{"compound": "Nb (110) bonded to MoB (110)", "method": "r2SCAN+rVV10", "remark": "this method failed its lab check", "W_sep [J/m2]": 4.56, "adhesion energy W_ad (capped at twice the metal's surface energy) [J/m2]": 4.56, "equilibrium contact angle [deg]": 33}
{"compound": "Pm-3m FeCo (110) on top of Amm2 BaTiO3 (010)", "method": "r2SCAN+rVV10", "minimum interfacial distance [Å]": 2.06, "interface dipole Δ [eV]": 1.42}